DFT results

According to DFT-LDA, rhombohedral InHgPSe (R3m) has a volume of 26.1 Å³ per atom.
According to GGA-PBEsol, monoclinic GaAuCuCa$_{2}$ (Cm) has a volume of 21.2 Å³ per atom.
According to r2SCAN-L, BaPt4Cd (F-43m) has a volume of 20.1 Å³ per atom.
At the WC level, tetragonal Zn$_{2}$Au$_{2}$La (I4/mmm) (+1.5% axial strain in the [001] direction) shows a volume of 20.5 Å³ per atom.